Calculated properties

With harmonic transition-state theory on r2SCAN+rVV10//rev-vdW-DF2, we obtain for the surface reaction CH₃CH₂CH₂_ads → CH₃CH₂CH_ads + H_ads on single-crystal Mo(321) (remark: the same calculation in rev-vdW-DF2 missed its lab check on barriers) a log10 of the rate constant of the forward reaction in s⁻¹ at 200 °C of 6.6, a log10 of the rate constant of the forward reaction in s⁻¹ at 300 °C of 7.7, a log10 of the rate constant of the forward reaction in s⁻¹ at 400 °C of 8.4 and a log₁₀(k_−1/s⁻¹), reverse step, per site with θ = 1 for each reacting adsorbate, T = 300 °C of 5.1.
Calculations on the aqueous cleavage of the Si-N bond of SiH2(NH2)-NHSiH3 (a cluster model of hydrogen-rich nitride or polysilazane) by F⁻ (plus 3 explicit H2O, etchant conc. 1 M, proceeding associatively) with ωB97M-V/C-PCM//B3LYP-D4 (remark: this method missed its lab check; the change with temperature is unreliable; ωB97M-V's Si-N barriers are far below those from measured etch rates) yield a log10 of the per-bond transition state theory rate in s⁻¹ at 80 °C in 1 M etchant of 1.3.
Calculations on a suspended 0.77 nm diameter [100]-oriented nanowire of NiSi (space group Pnma) (20-atom Ni₁₀Si₁₀ repeat unit, axial transport at 300 K) with RPBE on rescaled r2SCAN geometries (remark: not checked against measurements; partly reconstructed from the ideal cut) yield a ballistic conductance at E − E_F = -0.2 eV of 2.76 G₀, a ballistic conductance at E − E_F = -0.1 eV of 1.75 G₀, a ballistic conductance at E − E_F = +0.1 eV of 2.97 G₀ and a ballistic conductance at E − E_F = +0.2 eV of 2.77 G₀.
Calculations on the aqueous cleavage of the Si-O bond of SiF3-OSiH3 (a cluster model of SiO2) by F⁻ with NH4⁺ (3 further explicit waters, etchant at 1 mol/L, its parts already together, associative path) with r2SCAN-D4/SMD//B3LYP-D4 (remark: this method missed its lab check) yield an activation free energy at 25 °C (largest rise from the reactants or any earlier minimum) of 28.4 kJ mol⁻¹ and a per-bond log10 TST rate (rate in s⁻¹) for 1 M preassociated etchant at T = 25 °C of 7.8.
With HSE06 (partly with r2SCAN force constants) + T-matrix and Boltzmann transport, we obtain for Sb substituting for Mg in MgO (N_defect = 1e20 cm^-3, charge state +1, free-carrier scattering omitted) (remark: the same calculation in r2SCAN missed its lab check on dopants that give free carriers; the defect's scattering is probably a little low) a mean phonon relaxation rate due to defect scattering at 2 THz of 2.0 ns⁻¹, a mean phonon relaxation rate due to defect scattering at 3 THz of 22 ns⁻¹, a mean phonon relaxation rate due to defect scattering at 4 THz of 340 ns⁻¹, a mean phonon relaxation rate due to defect scattering at 6 THz of 200 ns⁻¹, a mean phonon relaxation rate due to defect scattering at 8 THz of 150 ns⁻¹ and a mean phonon relaxation rate due to defect scattering at 12 THz of 190 ns⁻¹.
Calculations on the Ta interstitial in α-Ga₂O₃ (space group R-3c) with r2SCAN with HSE06 band edges + a hydrogenic model with r2SCAN's band mass (remark: a lower state may be missing; spin-orbit coupling matters here, and is left out; less sure for a partly filled d or f shell; an unsure finite-size correction; the host's gap may be too narrow) yield a (3+/2+) defect level above the top of the valence band of 4.48 eV and a (3+/2+) defect level below the bottom of the conduction band of 0.16 eV.
Calculations on gaseous HfF3(OH) (name: trifluoro(hydroxo)hafnium) with ωB97M-V//ωB97X-D3(BJ) yield an energy of the relaxed cation relative to the cation at the neutral geometry of -0.93 eV.
With RPBE + a wind-force scattering model, we obtain for the migration of a lattice Ni atom into a neighboring V_Ni site in Ni₂Al₃ (space group P-3m1) (jump vector (0.33, 0.67, 0.71) in fractional coordinates, jump length 4.15 Å) (remark: the same calculation in r2SCAN missed its lab check; its sign is often wrong in transition metals; the jump passes through an intermediate minimum) an electron-wind coefficient K = Z*_wind ρ for current along the jump (negative for a push along the electron flow) of -282 μΩ cm.
With r2SCAN+rVV10, we obtain for the etch step *Hf + *OH + HBr(g) → *Hf-Br + H2O(g) (HBr turning OH into H2O; once the site has reacted with 1 HBr) on bare amorphous HfO2 (1.19 nm² cell) (remark: not checked against measurements; a better way to the gas may need less; one patch of a glass that a learned potential made) a desorption energy of the gaseous reaction product of 0.87 eV.
Calculations on cerium-doped HfO₂, monoclinic P21/c polymorph, 6.25% cation-site doping (Hf₃₀Ce₂O₆₄ SQS supercell, one configuration, matched to the polar phase's (111) plane at -1% biaxial strain, own lowest-energy orientation) with r2SCAN+rVV10 (remark: the monoclinic phase is strongly distorted) yield an average Bader charge of Ce of 2.42 e, an average Bader charge of Hf of 2.73 e and an average Bader charge of O of -1.35 e.
Calculations on the reaction Ta((CH3)3CN)* → Ta(CH3C(CH2)(CH3)N)* + H* on Al-terminated Al3Ta(110) with r2SCAN+rVV10//rev-vdW-DF2 (remark: this method puts whole depositions too far uphill) yield a ΔE of reaction with adsorbates at infinite separation of 0.68 eV.
Calculations on antisite Si on the Hf sublattice in HfSiO₄ (space group I4₁/amd) (charge +2, spin 1, about C1 symmetry, nucleus: Si with 4 O at 1.57 to 1.67 Å, 3.29 Å from the atom with the most spin) with PBEsol on HSE06 geometries (remark: a lower, rearranged state exists; the isotropic part lacks core polarization) yield an A_iso(²⁹Si) of 13.2 MHz and a ²⁹Si dipolar hyperfine coupling T (A∥ = a_iso + 2T) of 0.31 MHz.
Calculations on a defect pair of As substituting for Si and As substituting for Si in α-quartz SiO₂ (charge +1, spin 1/2, about C1 symmetry, nucleus: O with 1 Si at 1.66 Å and 1 As at 1.68 Å, 4.41 Å from the atom with the most spin) with HSE (remark: this charge is never the stable one) yield an isotropic part of the ¹⁷O hyperfine tensor of -6.61 MHz, an axial component of the ¹⁷O hyperfine tensor, (A∥ − A_iso)/2 of -2.72 MHz, a ¹⁷O NQCC of -8.41 MHz, an EFG asymmetry parameter η of 0.43, a local spin population from Voronoi analysis of 0.014 electrons and a local s-channel spin population (PAW-sphere projection) of 0.001 electrons.
Calculations on an O atom (bonded to 3 In and 1 Zn; 2.66 Å from the defect) at an O vacancy (charge +2; the missing O was bonded to 2 In and 1 Zn; nearest metals In at 2.2 Å, Zn at 2.4 Å, In at 2.4 Å, In at 3.1 Å and Zn at 3.2 Å) in amorphous In-Ga-Zn-O (In:Ga:Zn = 2:1:1) with HSE06 on r2SCAN geometries (remark: such values missed their lab check; a learned potential made the glass) yield a ¹⁷O quadrupole coupling C_Q (eQV_zz/h) of -3.19 MHz.
Calculations on F on O's site next to Si on La's site in hexagonal La2O3 (space group P-3m1) (in its lowest form at each charge) with r²SCAN (remark: not checked against measurements) yield a relaxation volume ΔV_rel of the 0 charge state of 3.2 Å³, a biaxial strain coefficient of the formation energy, (001) plane, tensile strain positive, charge state q = 0 of 25 meV/%, a rate of change of the formation energy with uniaxial-stress tensile strain along [100], q = 0, lowest value over orientations of -8 meV/% and a highest slope of formation energy vs. tensile strain among defect orientations, uniaxial stress along [100], charge 0 of 11 meV/%.
Calculations on the gas-phase dissociative ionization e⁻ + CFCl2 → CFCl⁺ + Cl + 2 e⁻ with r2SCAN-D4//ωB97X-D3(BJ) (remark: not checked against measurements) yield a thermochemical threshold E_th(0 K) of 12.65 eV.
With HSE06 on r2SCAN geometries, we obtain for an O atom (bonded to 1 In and 2 Ga; 3.26 Å from the defect) at an O vacancy (charge 0; the missing O was bonded to 1 In, 2 Ga and 1 Zn; nearest metals Ga at 1.6 Å, In at 1.6 Å, Zn at 1.9 Å, Ga at 3.2 Å and Ga at 3.2 Å) in amorphous In-Ga-Zn oxide (In:Ga:Zn = 1:2:1) (remark: such values missed their lab check; a learned potential made the glass; includes a lasting rearrangement of the glass) a ¹⁷O quadrupole coupling C_Q (eQV_zz/h) of 5.86 MHz.
Calculations on a free pair of neutral phosphorus and rhenium atoms (minimum-energy electronic state among those found) with scalar-relativistic r2SCAN yield a gap from the lowest to the next electron configuration found with the atoms 1.8 Å apart of 0.73 eV and a gap from the lowest to the next electron configuration found with the atoms 2 Å apart of 0.26 eV.
Calculations on the aqueous cleavage of the Ge-O bond of GeH2(GeH3)-OH (a cluster model of germanium) by H2O2 (keeping its O-O bond) (3 further explicit waters, etchant at 1 mol/L, associative path) with r2SCAN-D4/SMD//B3LYP-D4 (remark: this method missed its lab check) yield a ΔG of the reactant complex vs. separated reactants (25 °C) of 13.9 kJ mol⁻¹, a Gibbs energy of the addition intermediate at 25 °C measured from the isolated reactants of 78.5 kJ mol⁻¹ and a G(product complex) − G(separated reactants) at 25 °C of 13.5 kJ mol⁻¹.
Calculations on the reaction AsH3(g) → AsH2* + H* (dissociative adsorption) at two neighbouring rebonded atoms at a step's foot (bare Si and bare Si) on clean Si(001)-2×1 with rebonded SB steps (4.73 nm² cell) with RPBE//r2SCAN+rVV10 (remark: r2SCAN+rVV10 missed its lab check on barriers; the steps were kept buckled, though a level form with spins is lower in some methods) yield a transition-state energy relative to the adsorbed state of 0.18 eV and an E_TS relative to separated reactants of 0.10 eV.
With r2SCAN+rVV10, we obtain for Gd–Ce co-doped polar o-phase HfO₂ (Pca2_1) with Gd on 12.5% and Ce on 6.25% of cation sites, compensated by vacancies on 3.12% of O sites (zero stress, one Hf₂₆Gd₄Ce₂O₆₂ special quasirandom structure (SQS)) (remark: not checked against measurements; the polar phase is strongly distorted) an average high-frequency dielectric constant ε_∞ of 4.79.
Calculations on Cu substituting for Al in AlSb (N_defect = 1e20 cm^-3, charge state -2, free-carrier scattering omitted) with r2SCAN + T-matrix and Boltzmann transport (remark: this method missed its lab check on dopants that give free carriers; the defect's scattering is probably a little low) yield a phonon thermal conductivity at 300 K with defect-induced force-constant changes but no mass difference of 44.5 W/m·K.
With LAK on r2SCAN geometries, we obtain for a Ga atom (bonded to 4 O; 3.13 Å from the defect) at an O vacancy holding one H (charge -1; as H on metal; the missing O was bonded to 1 In, 1 Ga and 2 Zn; nearest metals Ga at 1.9 Å, Zn at 2.1 Å, In at 2.3 Å, Ga at 2.4 Å and Zn at 2.5 Å) in amorphous InGaZnO₄ cooled from the melt at 270 K/ps (remark: such values missed their lab check; a learned potential made the glass; metals trap two of the electrons, and in HSE06 such forms are almost never as stable as charge +1; the sign means little, as η is near 1) a gallium-71 quadrupolar coupling C_Q of -19.2 MHz.
Calculations on the reaction Zr* + 4 F* + SiCl4(g) → Zr vacancy + ZrF3Cl(g) + SiFCl3(g) at a top Zr atom (originally bonded to 6 F) on β-ZrF4(100) (1.54 nm² cell) with rev-vdW-DF2//r2SCAN+rVV10 (remark: r2SCAN+rVV10 missed its lab check on which materials etch) yield an overall ΔE per removed atom of 2.31 eV.